Calculated properties

Within r2SCAN, Rb3K3Hg3Te2Se (Imm2) (at 4 GPa) is found to have a longest distance from Rb to its first shell of neighbours of 4.275 Å and a change in volume of -14.93 %. RbAg2AuS2 (C2/m) (-1.6% biaxial strain in the (010) plane) was studied in r2SCAN, where its longest distance from Rb to its first shell of neighbours equals 4.112 Å. Within r2SCAN, InLi2RbBr5Cl (P1, no. 1) (at 1 GPa) is found to have a longest distance from Rb to its first shell of neighbours of 3.413 Å and a change in volume of -6.170 %.